DFT results

| Compound | System | Method | Remark | Band position (harmonic approximation) [cm-1] |
|---|---|---|---|---|
| OH-terminated α-cristobalite SiO2(101) with 4.9 single Si-OH groups per nm² | band of the Si-O stretch of O bonded to Hf and Si (one mode per cell) at the reacting site after the step O-H* + Hf(MeCp)2Me(OMe) → O-Hf(MeCp)2(OMe)* + CH4, lateral cell size 1.6 nm² | rev-vdW-DF2 | such values missed their lab check in r2SCAN+rVV10; the product may have lower forms | 998 |